DFT results

Calculations on RuOF [P4_2/m] with r2SCAN shifted to the HSE06 gap yield a refractive index at 589 nm (across c) of 2.97 and a refractive index at 589 nm (along c) of 1.86.

Calculations on CuV2O6 [P-1] with r2SCAN shifted to the HSE06 gap yield a refractive index at 589 nm (at 23° from a) of 2.11, a refractive index at 589 nm (at 22° from c) of 2.26 and a refractive index at 589 nm (at 9° from b) of 2.39.

Calculations on alpha-BaCr2O7 with r2SCAN shifted to the HSE06 gap yield a refractive index at 589 nm (at 37° from c) of 2.09, a refractive index at 589 nm (along b) of 2.11 and a refractive index at 589 nm (at 40° from a) of 2.12.

With r2SCAN+U shifted to the HSE06 gap, we obtain for Mg2HfVO6 [P1] a refractive index at 589 nm (at 47° from c) of 2.05, a refractive index at 589 nm (at 23° from b) of 2.08 and a refractive index at 589 nm (at 16° from a) of 2.13.

Calculations on InAtBr [Cm] with r2SCAN shifted to the HSE06 gap with spin–orbit coupling yield a refractive index at 589 nm (at 25° from c) of 2.25, a refractive index at 589 nm (at 13° from a) of 2.55 and a refractive index at 589 nm (along b) of 2.94.

Calculations on C2H6O2S [Cmcm] with r2SCAN+rVV10 shifted to the HSE06 gap yield a refractive index at 589 nm (along a) of 1.62, a refractive index at 589 nm (along b) of 1.61 and a refractive index at 589 nm (along c) of 1.59.

Calculations on YBO3 [Pnma] with r2SCAN shifted to the HSE06 gap yield a refractive index at 589 nm (along a) of 1.74, a refractive index at 589 nm (along b) of 1.79 and a refractive index at 589 nm (along c) of 1.75.

Calculations on K2Zn6O7 [P4_2/mnm] with r2SCAN shifted to the HSE06 gap yield a refractive index at 589 nm (across c) of 1.93 and a refractive index at 589 nm (along c) of 1.96.

Calculations on CrNbO4 [P2/c] with r2SCAN+U shifted to the HSE06 gap yield a refractive index at 589 nm (along b) of 2.32, a refractive index at 589 nm (at 13° from a) of 2.41 and a refractive index at 589 nm (at 14° from c) of 2.44.

Calculations on IrNb3(PO4)6 [R3] with r2SCAN shifted to the HSE06 gap with spin–orbit coupling yield a refractive index at 589 nm (across c) of 2.07 and a refractive index at 589 nm (along c) of 2.13.

With r2SCAN+rVV10 shifted to the HSE06 gap, we obtain for Rb2IF [P4/nmm] a refractive index at 589 nm (across c) of 1.67 and a refractive index at 589 nm (along c) of 1.65.

Calculations on MgSc2S4 [Pnma] with r2SCAN shifted to the HSE06 gap yield a refractive index at 589 nm (along a) of 2.61, a refractive index at 589 nm (along b) of 2.63 and a refractive index at 589 nm (along c) of 2.58.

With r2SCAN shifted to the HSE06 gap, we obtain for YZrF7 [P2_1] a refractive index at 589 nm (at 3° from a) of 1.47, a refractive index at 589 nm (along b) of 1.48 and a refractive index at 589 nm (nearly perpendicular to the ab plane) of 1.49.

With r2SCAN+rVV10 shifted to the HSE06 gap, we obtain for Cd3AsBrCl2 [Pm] a refractive index at 589 nm (at 33° from a) of 2.26, a refractive index at 589 nm (at 17° from c) of 2.40 and a refractive index at 589 nm (along b) of 2.49.

With r2SCAN+U shifted to the HSE06 gap, we obtain for K3La2CeO6 [C2/m] a refractive index at 589 nm (perpendicular to the ab plane) of 1.79, a refractive index at 589 nm (along a) of 1.89 and a refractive index at 589 nm (along b) of 1.89.

With r2SCAN+U shifted to the HSE06 gap, we obtain for Ag5Cr2F12 [C2/m] a refractive index at 589 nm (at 5° from b) of 0.61, a refractive index at 589 nm (nearly perpendicular to the ab plane) of 2.17 and a refractive index at 589 nm (at 5° from a) of 2.65.

With r2SCAN+U shifted to the HSE06 gap, we obtain for CaV2O4 [R3m] a refractive index at 589 nm (across c) of 2.18 and a refractive index at 589 nm (along c) of 2.13.

With r2SCAN shifted to the HSE06 gap, we obtain for Mg3(AsO4)2 [I-4] a refractive index at 589 nm (across c) of 1.74 and a refractive index at 589 nm (along c) of 1.70.

Calculations on Rb3HTe2O8 [C2/m] with r2SCAN shifted to the HSE06 gap yield a refractive index at 589 nm (nearly perpendicular to the ab plane) of 1.64, a refractive index at 589 nm (along b) of 1.69 and a refractive index at 589 nm (at 4° from a) of 1.72.

With r2SCAN+rVV10 shifted to the HSE06 gap, we obtain for Cd(H2PO2)2 [C2/c] a refractive index at 589 nm (at 27° from c) of 1.64, a refractive index at 589 nm (at 40° from a) of 1.68 and a refractive index at 589 nm (along b) of 1.69.

Calculations on CsTiS2 [Ama2] with r2SCAN+rVV10 shifted to the HSE06 gap yield a refractive index at 589 nm (along a) of 2.51, a refractive index at 589 nm (along b) of 2.03 and a refractive index at 589 nm (along c) of 1.96.

Calculations on GaP2O6F [C2/c] with r2SCAN shifted to the HSE06 gap yield a refractive index at 589 nm (along c) of 1.54, a refractive index at 589 nm (along b) of 1.56 and a refractive index at 589 nm (perpendicular to the bc plane) of 1.58.

Calculations on Sr12Ti8O27 [P-1] with r2SCAN+U shifted to the HSE06 gap yield a refractive index at 589 nm (at 20° from b) of 1.48, a refractive index at 589 nm (at 46° from a) of 1.64 and a refractive index at 589 nm (perpendicular to the ab plane) of 2.18.

With r2SCAN+rVV10 shifted to the HSE06 gap, we obtain for BaYSe2F [P4/mmm] a refractive index at 589 nm (across c) of 2.49 and a refractive index at 589 nm (along c) of 2.14.

With r2SCAN+U shifted to the HSE06 gap, we obtain for CoO2 [C2/m] a refractive index at 589 nm (at 4° from c) of 3.30, a refractive index at 589 nm (along b) of 3.45 and a refractive index at 589 nm (nearly perpendicular to the bc plane) of 3.64.

Calculations on Ba2SnF8 [C2/m] with r2SCAN shifted to the HSE06 gap yield a refractive index at 589 nm (along b) of 1.45, a refractive index at 589 nm (at 3° from c) of 1.47 and a refractive index at 589 nm (nearly perpendicular to the bc plane) of 1.48.

Calculations on C14H10CuN2O8 [P-1] with r2SCAN+rVV10 shifted to the HSE06 gap yield a refractive index at 589 nm (at 31° from a) of 1.53, a refractive index at 589 nm (at 11° from c) of 1.85 and a refractive index at 589 nm (at 39° from b) of 2.09.

With r2SCAN shifted to the HSE06 gap, we obtain for Ba3O2S [P-3m1] a refractive index at 589 nm (across c) of 2.10 and a refractive index at 589 nm (along c) of 2.13.

With r2SCAN+U shifted to the HSE06 gap, we obtain for BaCa2CoF8 [P2/m] a refractive index at 589 nm (at 29° from a) of 1.52, a refractive index at 589 nm (at 3° from b) of 1.53 and a refractive index at 589 nm (at 34° from c) of 1.53.

With r2SCAN shifted to the HSE06 gap, we obtain for Rb2Mo(O2)4 [P2_1/c] a refractive index at 589 nm (at 5° from c) of 1.81, a refractive index at 589 nm (along b) of 1.81 and a refractive index at 589 nm (nearly perpendicular to the bc plane) of 1.83.

With r2SCAN shifted to the HSE06 gap, we obtain for RhAsTe [Pca21] a refractive index at 589 nm (along a) of 5.94, a refractive index at 589 nm (along b) of 5.63 and a refractive index at 589 nm (along c) of 5.90.

With r2SCAN shifted to the HSE06 gap, we obtain for K2SrF4 [Pbam] a refractive index at 589 nm (along a) of 1.40, a refractive index at 589 nm (along b) of 1.40 and a refractive index at 589 nm (along c) of 1.41.